Computed values

tetragonal NaCsTe in #129; r2SCAN+rVV10; mean on-site force constant Φii of Cs: 23 N/m; mean on-site force constant Φii of Na: 32 N/m; mean on-site force constant Φii of Te: 46 N/m
monoclinic Mn3Sr2O8 in #12; r2SCAN+U; shortest Mn–O distance: 1.87 Å; shortest Sr–O distance: 2.38 Å
orthorhombic AlScGe in #63; r²SCAN; phonon cutoff energy: 46 meV
tetragonal AlFe in #123, at T = 300 K; r²SCAN (remark: metallic, and in good metals electrons carry most of the heat; the lattice part leaves out scattering by electrons, so may be too high); phononic part of the thermal conductivity: 10 W/(m·K); lattice contribution to thermal conductivity in the isotopically pure limit: 10 W/(m·K); lattice thermal conductivity at a grain size of 100 nm: 8.1 W/(m·K); thermal diffusivity of the lattice: 3.5 mm²/s; volumetric specific heat at constant volume: 2.90 MJ/(m³ K); heat-capacity-weighted anharmonic linewidth (% of frequency): 6.8
Sb2S3 in C2/m, holes; HSE06 + SOC; thermoelectric power at 300 K and a carrier density of 1e+18 cm⁻³: 528 μV/K; thermoelectric power at 300 K and a carrier density of 1e+19 cm⁻³: 331 μV/K; thermoelectric power at 300 K and a carrier density of 1e+20 cm⁻³: 149 μV/K; thermoelectric power at 300 K and a carrier density of 1e+21 cm⁻³: 53 μV/K
cubic Zn4P6N12S in #217; r²SCAN; max. EO coefficient rij: 0.94 pm/V; max. electro-optic FOM (n³r): 8.12 pm/V; max. EO figure of merit n³r/εr (εr parallel to the field): 1.00 pm/V; n: 2.055
In3AlAs4 in P-43m; r²SCAN; explicit (electron-phonon) part of the temperature derivative of the energy gap at 300 K: -0.24 meV/K; band gap ZPR at fixed lattice parameters: -33 meV; fixed-lattice el-ph ΔEg(300 K) including ZPR: -88 meV
Ga2TeS4 in I4/m; r2SCAN+rVV10 and r2SCAN; Fröhlich coupling constant α for electrons: 0.958; stabilisation energy of the electron polaron: 31 meV; polaron-renormalized electron effective mass: 0.43 m_0; hole Fröhlich coupling constant: 1.53; Eb (hole polaron): 50 meV; polaron-renormalised hole mass: 1.2 m_0